First-principles data

When Hf4RhCu3 [Pmmm, No. 47] is calculated with r2SCAN, the electronic density of states at the Fermi level N(EF) is 0.84 per eV per atom.
We ran r2SCAN on SrAg2Ga6 [Immm, No. 71] and found that its ρ × λ (worst axis) is 21.8 ×10⁻¹⁶ Ω m².
We ran r2SCAN on Ce3NiPt2InSn2 [Amm2] and found that its ρ × λ (worst axis) is 83.8 ×10⁻¹⁶ Ω m².
We ran r2SCAN+rVV10 on ScSb3Te6 [R-3m, No. 166] and found that its hole effective mass in the ab plane is 0.46 m_e and its hole effective mass along c is 0.79 m_e.
We ran r2SCAN on TiV3 [Fm-3m, No. 225] and found that its atomic volume is 14.9 A^3/atom.
We ran r2SCAN on LaRh2IrGa4 [R-3m] and found that its ρ × λ (worst axis) is 70.3 ×10⁻¹⁶ Ω m².
When Y2Cu3Al [Fmmm, No. 69] is calculated with r2SCAN, the hyperbolic window width is 0.00 eV and the absorptive part ε2 of the interband dielectric function averaged from 800 to 2500 nm is 39.
When SrNbH5 [Pnnm, No. 58] is calculated with r2SCAN, the energy above the convex hull is 0.0 meV atom⁻¹, the E_coh per atom is 3.28 eV/atom and the density ρ is 3.96 g cm⁻³.